Calculations on a Sc self-interstitial in scandium monosilicide (ScSi) (Cmcm) (most favourable hollow-site position identified, excluding dumbbell configurations) with RPBE + dilute-defect thermodynamics with r²SCAN vibrations (remark: not checked against measurements) yield a log10 ceq (per lattice site) at 400 °C, stoichiometric composition of -39.9, a lg cd at thermal equilibrium, 400 °C, +0.2 at.% Sc off stoichiometry, cd per lattice site of -28.5 and a lg cd at thermal equilibrium, 400 °C, +0.2 at.% Si off stoichiometry, cd per lattice site of -47.5.
With r²SCAN+rVV10, we obtain for the reaction SiH2Cl* + H* → SiH2* + HCl(g) (elimination from an adsorbed fragment; the group's Cl leaves with the other site's H, and its Si atom bonds to that site) at two bonded surface atoms (Si-SiH2Cl and Si-H) on otherwise H-terminated Si(110) (surface cell area 1.25 nm²) a Si-Si bond length of the newly formed bond in the product of 2.33 Å.
Calculations on cation-codoped polar orthorhombic HfO2 containing In (6.25% of cation sites) and Nb (6.25% of cation sites) (unstressed, one Hf28In2Nb2O64 special quasi-random structure, single-domain, long axis labelled 1, positive 3 along the polarization relative to the fluorite parent phase) with r²SCAN (remark: not checked against measurements) yield a C44 of 93 GPa, a C55 of 87 GPa and a C66 of 129 GPa.
Calculations on Ga on the B site in cubic boron monoarsenide with HSE06 yield an only thermodynamically stable charge state of 0.00 e.
Calculations on the aqueous cleavage of the Zn-O bond of Zn(OH)(H2O)2-OSn(OH)3 (a cluster model of an oxide of In, Ga, Zn or Sn, such as IGZO or ITO) by H2O2 (keeping its O-O bond) (3 further explicit waters, etchant at 1 mol/L, a path on which the metal first binds the new group) with ωB97M-V/SMD//B3LYP-D4 (remark: this method missed its lab check; includes the metal's uptake of water; the metal may hold too few waters; forms with a further bridge, which can be much lower, were left out) yield a ΔEel(separated reactants → reactant complex) of -144.5 kJ/mol, an electronic energy of the Zn–O bond-forming first transition state with respect to the separated reactants of -119.2 kJ/mol, a relative electronic energy of the intermediate with the bond uncleaved and a new ligand other than water at the metal center (separated reactants = 0) of -128.1 kJ/mol, an electronic energy of the second transition state relative to the separated reactants (2 Zn-O bonds break) of -122.7 kJ/mol and a relative electronic energy of the product complex (separated reactants set to zero) of -121.9 kJ/mol.
With r²SCAN, we obtain for an O interstitial in gallium monoarsenide (GaAs) (net charge 0 e) a q_Bader(As) for one atom 5.0 Å from the defect center of -0.67 e and a q_Bader(Ga) for one atom 5.0 Å from the defect center of 0.66 e.
Calculations on P on the Al site in aluminium arsenide (AlAs) (uncharged defects, concentration 1×10^20 cm^-3) with PBEsol (partly with r²SCAN force constants) + T-matrix and Boltzmann transport (remark: the same calculation in r2SCAN missed its lab check; from a small supercell, whose images affect the defect strongly; the force constants are rough) yield an avg. phonon-defect relaxation rate 1/τ_def (f = 0.5 THz) of 0.25 ns⁻¹, an avg. phonon-defect relaxation rate 1/τ_def (f = 1 THz) of 5.9 ns⁻¹, an avg. phonon-defect relaxation rate 1/τ_def (f = 1.5 THz) of 73 ns⁻¹, an avg. phonon-defect relaxation rate 1/τ_def (f = 2 THz) of 170 ns⁻¹, an avg. phonon-defect relaxation rate 1/τ_def (f = 3 THz) of 51 ns⁻¹ and an avg. phonon-defect relaxation rate 1/τ_def (f = 4 THz) of 45 ns⁻¹.
Calculations on an O atom (neighbours Zn at 1.95 Å (which has 4 O), In at 2.22 Å (5 O), In at 2.22 Å (6 O), Zn at 2.34 Å (5 O)) in amorphous 2:1:1 indium-gallium-zinc oxide (sample 4, generated by quenching, no defect introduced, smeared by 1 eV, energy axis anchored to the peak position measured for ZnO) with LAK with a full core hole on r²SCAN geometries (remark: such values missed their lab check; a learned potential made the glass) yield an onset energy of the oxygen K-edge NEXAFS spectrum at the 0.25 Mb level of 531.64 eV, a center of gravity of the O K-edge absorption from 528 to 548 eV of 537.65 eV, an energy position of peak 1 of 2 in the O K-edge X-ray absorption near-edge structure of 533.5 eV and an energy of the 2nd of 2 peaks in the O K-edge XANES of 537.7 eV.
With ωB97M(2) with measured sublimation enthalpies and rev-vdW-DF2's formation energy of the solid, we obtain for the reaction 9 AlH3(N(CH3)3)(g) + Co2(CO)8(g) → Co2Al9(s) + 9 N(CH3)3(g) + 8 CO(g) + 27/2 H2(g) (remark: the same calculation in ωB97M-V missed its lab check) a ΔHr at 298 K of 6.33 eV.
Calculations on the step in which adsorbed MoOCl4 and adsorbed Al react to give adsorbed MoOCl3 and adsorbed AlCl on Mo(110) with r²SCAN+rVV10//rev-vdW-DF2 (remark: this method puts whole depositions too far uphill) yield a reaction energy with each species adsorbed separately of -0.75 eV.
Calculations on LaIrSi (P213) (r2SCAN structure) with HSE06 + Boltzmann transport with a constant relaxation time (remark: the same calculation in r2SCAN missed its lab check on Hall coefficients for a constant mean free path) yield a low-field Hall coefficient R0 at T = 295 K of 6.84 ×10⁻¹⁰ m³/C.
With harmonic transition-state theory on r²SCAN+rVV10//rev-vdW-DF2, we obtain for *CH3NCH2 → *CH2NCH2 + *H on the Ni/Si-terminated NiSi(111) facet (remark: the same calculation in rev-vdW-DF2 missed its lab check on barriers) a log10 of the forward rate constant in s⁻¹ at 200 °C of 2.3, a log10 of the forward rate constant in s⁻¹ at 300 °C of 4.1, a log10 of the forward rate constant in s⁻¹ at 400 °C of 5.4, a 300 °C reverse rate constant per site at unit coverages, log10(k/s⁻¹) of 2.0 and a reactive sticking coefficient at 300 °C (log10) of 0.0.
Calculations on SF6 on hydroxylated m-HfO2(-111) (2.3 terminal OH, 2.3 bridging OH, 2.3 H2O per nm²) (adsorbed as the whole molecule, 0.76 per square nanometre) with ωB97M-V//r²SCAN+rVV10 (remark: not checked against measurements) yield an adsorption energy (negative if bound) of -0.36 eV.
With rev-vdW-DF2//r²SCAN+rVV10, we obtain for the etch step (*Ge)SiF3 + *Ge-F → *Ge + *Ge + SiF4(g) (SiF4 leaving, with a neighbour's F; once the site has reacted with 2 F2) on Si0.5Ge0.5(100)-(2×1), with one F on each dimer atom (initial bond lengths at one Si site: Si–F 1.56, 1.59, 1.59 Å, Si–Ge 2.36 Å, cell area 1.22 nm²) (remark: r2SCAN+rVV10 missed its lab check on barriers; one random arrangement of the alloy) a barrier height of 0.51 eV and a reverse barrier from the adsorbed products of 1.51 eV.
With HSE06 ΔSCF on r²SCAN geometries, we obtain for an In atom (neighbours O at 2.06, 2.17, 2.22, 2.24 and 2.40 Å; H at 1.80 Å; nearest metal Ga at 3.20 Å; 1.8 Å from the defect) at an O vacancy holding one H (charge +1; as H on metal; the missing O was bonded to 2 In and 2 Ga; nearest metals In at 2.0 Å, Ga at 2.3 Å, In at 2.3 Å, Ga at 2.4 Å and In at 2.9 Å) in amorphous 3:2:1 indium-gallium-zinc oxide (remark: not checked against measurements; a learned potential made the glass; without the cell's charged background, about 0.2 eV higher per unit of positive charge) an In 3d core-level binding energy shift relative to the In average in the defect-free film of -0.03 eV.
Calculations on the gas-phase dissociative electron attachment e⁻ + n-C3F7 → C2F4 + CF3⁻ (parent molecule: heptafluoropropyl radical) with B2GP-PLYP-D3(BJ)//ωB97X-D3(BJ) (remark: not checked against measurements) yield a reaction threshold energy from thermochemistry at 0 K of 0.08 eV.
With r²SCAN+rVV10, we obtain for rock salt GaN with Mg on 25% of the cation sites and Ti on 25% of the cation sites (stress-free, one quasi-random Ga24Mg12Ti12N48 cell) an effective CN of Ga of 5.9, a d_mean(Ga), bond length of 2.109 Å, an effective CN of Ti of 5.7, a d_mean(Ti), bond length of 2.069 Å, an effective CN of Mg of 6.0 and a d_mean(Mg), bond length of 2.176 Å.
Calculations on the Si-Si cleavage reaction between F⁻(aq) and the Si(SiH3)2(OH)-SiH3 cluster model of silicon (1 M etchant, 2 more waters treated explicitly, associative channel) with PBE0-D3(BJ)/SMD//B3LYP-D4 (remark: this method missed its lab check) yield a G(reactant complex) − G(separated reactants) at 25 °C of -2.6 kJ/mol, a relative Gibbs energy of TS1 (Si-F formation, 25 °C, separated reactants taken as zero) of 41.1 kJ/mol, a ΔG(INT1, adduct) at 25 °C relative to separated reactants of 29.0 kJ/mol, a Gibbs free energy of TS2 (Si–Si bond cleavage) relative to the separated reactants at 25 °C of 52.9 kJ/mol, a relative free energy of the bond-cleaved second intermediate bearing a new group on its center (25 °C, sum of isolated reactants set to zero) of 46.8 kJ/mol and a G_rel of the product complex (25 °C, reference: infinitely separated reactants) of -46.6 kJ/mol.
Calculations on Sb on the In site in indium monophosphide (InP) (defect charge +1, spin moment 1 μB, 1×10²⁰ defects per cm³, phonon-electron scattering not included) with HSE06 (partly with r²SCAN force constants) + T-matrix and Boltzmann transport (remark: the same calculation in r2SCAN missed its lab check on dopants that give free carriers; the defect's scattering is probably a little low; leaves out scattering by the defect's spin or reorientation; from a small supercell, whose images affect the defect strongly) yield a lattice thermal conductivity κL at 300 K for a boundary mean free path of 20 nm of 3.84 W/(m K), a lattice thermal conductivity κL at 300 K for a boundary mean free path of 100 nm of 8.04 W/(m K) and a lattice thermal conductivity κL at 300 K for a boundary mean free path of 1000 nm of 13.8 W/(m K).
With CCSD(T)//ωB97X-D3(BJ), we obtain for the reaction OsF(g) → Os(g) + F(g) (remark: not checked against measurements; includes a large, rough spin-orbit shift) a bond dissociation energy (BDE) at 0 K of 4.24 eV.
With B2GP-PLYP-D3(BJ)//ωB97X-D3(BJ), we obtain for gaseous MoOCl2 (name: dichlorooxomolybdenum) (remark: the singlet is spin-contaminated, so the true gap is probably about twice this) a ΔE(triplet → singlet) excluding zero-point energy of 0.26 eV.
Calculations on the reaction O-H* + Hf(OtBu)4 → O-Hf(OtBu)3* + tBuOH (Hf(OtBu)4 = tetrakis(tert-butoxo)hafnium) at a full inhibitor layer of (dimethylamino)trimethylsilane (bound by SiMe3(NMe2) + H* → SiC3H9* + C2H7N; 2.8 per nm²) on amorphous SiO2 film surface with an areal OH density of 4.1/nm² (cell footprint 1.45 nm², gas pressure set to 10 Pa) with transition-state theory on HSE06-D3(BJ)//r²SCAN+rVV10 (remark: not checked against measurements; from a constrained structure, not a true saddle; one patch of a glass that a learned potential made; the slab has a lower form; with estimated vibrations) yield a log10(r_net / s⁻¹) per site at 150 °C, competing reactions neglected of -28.0, a log10(r_net / s⁻¹) per site at 250 °C, competing reactions neglected of -24.2 and a log10(r_net / s⁻¹) per site at 350 °C, competing reactions neglected of -21.6.
With rev-vdW-DF2, we obtain for CH3C(CH)NCHCHNC(CH)CH3/NiAl(110) with mixed Al/Ni termination a minimum adsorbate–surface C–Ni distance of 2.00 Å, a minimum adsorbate–surface C–Al distance of 2.09 Å, a minimum adsorbate–surface N–Al distance of 1.94 Å, a longest carbon-carbon bond length in the adsorbate of 1.50 Å and a largest C-N bond length inside the adsorbate of 1.40 Å.
Calculations on the gas-phase reaction BiH2(OiPr) → BiH3 + Me2CO with ωB97M-V//PBE0-D3(BJ) (remark: not checked against measurements) yield a ΔH‡ (298 K), one step of 193.6 kJ/mol, a Gibbs activation energy of the one-step reaction at 298 K and 1 bar of 195 kJ/mol, a Gibbs activation energy of the one-step reaction at 500 K and 1 bar of 196 kJ/mol and a Gibbs activation energy of the one-step reaction at 700 K and 1 bar of 197 kJ/mol.
Calculations on benzotriazole adsorbed on bare Cu2O(111) (adsorbed as the whole molecule, 0.81 per square nanometre) with r²SCAN+rVV10 yield a surface deformation energy of 0.45 eV, an adsorbate deformation energy of 0.10 eV, an interaction energy of the strained adsorbate and surface in the distortion/interaction analysis of -2.46 eV and a ΔEc,nl on adsorption (nonlocal dispersion term) of -0.30 eV.
Calculations on a vacuum-separated ZrO2 (101) slab containing 5 cation planes and constructed from the tetragonal structure (space group P42/nmc) (Miller indices refer to a 3.6 × 3.6 × 5.2 Å cell, 1×2 supercell, clean surfaces) with one-shot HSE06 on r²SCAN+rVV10 orbitals and geometries (remark: not checked against measurements; the k-mesh can miss a band edge) yield an E_vac − E_VBM averaged over both surfaces of 8.06 eV, an E_vac − E_CBM averaged over both faces of 2.38 eV and a calculated E_gap (counting any surface states) of 5.7 eV.
Calculations on Mo(CO)6 adsorbed on a full inhibitor layer of butylamine (bound by BuNH2 → C4H11N*; 1.7 per nm²), less one molecule per cell, on NH2/NH-terminated amorphous Si3N4 (4.3 NH2/nm², 4.3 NH/nm²) (1.16 nm² surface unit cell) with r²SCAN+rVV10 (remark: not checked against measurements; one patch of a glass that a learned potential made; the slab has a lower form) yield an energy change on adsorption of the intact molecule (negative if bound) of -0.59 eV.
Calculations on B on the Si site paired with a C monovacancy in 4H-carborundum (on a hexagonal C lattice site and a quasi-cubic Si lattice site, total spin moment 1 μB in the 0 charge state and 0 μB in the -1 charge state) with HISS (remark: this method missed its lab check) yield an ε(0/-1) − Ev of 3.10 eV and an Ec − ε(0/-1) of 0.59 eV.
With LAK on r²SCAN geometries, we obtain for an O atom (bonded to 3 In at 2.03 to 2.11 Å) in amorphous In2O3 (defect-free, quenched sample 4) (remark: such values missed their lab check; a learned potential made the glass) a ¹⁷O C_Q of 2.66 MHz.
With PBEsol + Boltzmann transport with a constant mean free path, we obtain for CuAl2-type dichromium boride (r²SCAN geometry) (remark: the same calculation in r2SCAN missed its lab check; the lattice has imaginary phonons at 295 K in one or more functionals; so anisotropic that a polycrystal's value can lie far from the mean) a Hall carrier density at 295 K from the absolute value of the average Hall coefficient of 7.15 ×10²² cm⁻³ and a μH(295 K) per nm of mean free path of 1.09 cm² V⁻¹ s⁻¹.
Calculations on an isolated pair of neutral Cr and Mo atoms (lowest electronic state found, relative to the separate atoms) with scalar-relativistic LDA (remark: not checked against measurements) yield an interatomic potential at 0.6 Å of 932.2 eV, an interatomic potential at 0.7 Å of 518.8 eV, an interatomic potential at 0.8 Å of 284.9 eV, an interatomic potential at 0.9 Å of 159.5 eV, an interatomic potential at 1 Å of 89.96 eV and an interatomic potential at 1.1 Å of 49.69 eV.
With r²SCAN+rVV10, we obtain for P42/nmc-phase Hf0.5Zr0.5O2 whose cation sites are 18.8% Yb and whose O sites are 4.69% vacant, the vacancies compensating the dopant (fully relaxed, single Hf13Zr13Yb6O61 SQS) (remark: not checked against measurements; nearer to cubic than to tetragonal) a smallest pseudocubic lattice constant of 5.110 Å, an intermediate pseudocubic lattice constant of 5.117 Å and a length of the longest pseudocubic cell edge of 5.124 Å.